Simulation summary

1. trigonal SnGe2C (P3m1): rev-vdW-DF2 density of states within about 0.2 eV of the Fermi level 0.445 states/eV per atom, mean Fermi velocity 6.038 10⁵ m/s
2. trigonal Sn4C3Ge (P3m1), +0.75% biaxial strain in the (11-20) plane: r2SCAN density of states within about 0.2 eV of the Fermi level 0.255 states/eV per atom